Calculated properties

| formula | symmetry | functional | result |
|---|---|---|---|
| CsTaO$_{2}$F$_{2}$ | P4/mmm | r2SCAN+rVV10 | bulk modulus B 94 GPa |
| KCuThSe$_{3}$ | P2$_{1}$/m | r2SCAN | average volume per atom 29.1 A^3/atom |